Calculated properties

## Rb2CuNiCl6 (P-3m1, trigonal), +1% isotropic strain within the (0001) plane
r²SCAN results
remark: doubtful: the average over energy may be far from the value at the Fermi level itself, and can even change the other way
density of electronic states g(E) within roughly 0.2 eV on either side of the Fermi level: 0.482 states/eV per atom